Calculated properties

DFT (r2SCAN) predicts that Ga3PTe3 in Pc has an incompressibility of 45 GPa.
hybrid DFT (HSE06) predicts that Ta2PbO6 in Pnma, #62 has a theoretical band-gap energy of 3.90 eV.
DFT (r2SCAN) gives the (10-11) surface plane of GaSiPN4 in R3, #146 (remark: may be polar) a surface energy γ of 2.61 J/m2.
DFT (r2SCAN) predicts that the (100) surface plane of defect chalcopyrite Ga2MnS4 has a surface energy γ of 0.64 J/m2.
DFT (r2SCAN) predicts that Cr9C7N2 in Amm2, #38 has an incompressibility of 370 GPa.
r2SCAN+rVV10 gives Ag3Y3Sb4 in I-43d, #220 a density ρ of 7.41 g/cm³, an E_hull (compound itself excluded from the hull) of 121 meV per atom and a cohesive energy (E_coh) of 4.10 eV/atom.
DFT (r2SCAN) gives PtIrSi in P4/nmm, #129 an average volume per atom of 15.0 Å³ per atom.
r2SCAN+rVV10 gives NO2B2F7 in C2/c, #15 a density ρ of 2.34 g/cm³, an E_hull (compound itself excluded from the hull) of 4 meV per atom and a cohesive energy (E_coh) of 4.66 eV/atom.
r2SCANh predicts that Ti7ZrHg6Ba2O24 in R3, #146 has a ΔH_f of -2.46 eV/atom.
r2SCAN+rVV10 gives In2PbO4 in Pnma, #62 a ΔH_f of -1.69 eV/atom.
DFT (r2SCAN) gives PdMg5Y in Cmcm, #63 a density ρ of 3.41 g/cm³, a cohesive energy (E_coh) of 2.71 eV/atom and a D(E_F) of 0.378 per eV per atom.
Boltzmann equation in PET-OMat, on a structure that the potential relaxed and DFT didn't predicts that VMg4O5 in Immm, #71 (temperature: 300) has a wave-like tunneling fraction of κ_L at 300 K from the Boltzmann transport equation with a machine learning potential of 3.54 %, a four-phonon scattering rate normalized to the total rate for heat-carrying phonons at 300 K (BTE with MLP force constants) of 8.7 %, a κ-weighted median phonon MFP (MLIP, BTE, 300 K) of 35.2 nm, a BTE-calculated a-axis lattice thermal conductivity κ_L at T = 300 K using a machine learning potential (MLP) of 29.05 W/m·K, a lattice thermal conductivity κ_b at 300 K from BTE calculations with an ML potential of 21.47 W/m·K and a c-axis phonon thermal conductivity κ_ph at T = 300 K (Boltzmann transport equation, MLFF) of 18.41 W/m·K.
r2SCAN+rVV10 predicts that BiInSi2Te6 in R3 has an average volume per atom of 32.3 Å³ per atom.
r2SCAN, with independent particles gives W3Ta2Si10 in I4/mmm, #139 an optical constant k of the film at 365 nm of 2.43 and a thin-film refractive index (n) at λ = 365 nm of 4.08.
r2SCAN+U gives the (111) surface plane of WO3 in I-42d, #122 a surface energy γ of 0.69 J/m2.
r2SCAN+U predicts that LiNbO3-type ScFeO3 has an average volume per atom of 10.9 Å³ per atom.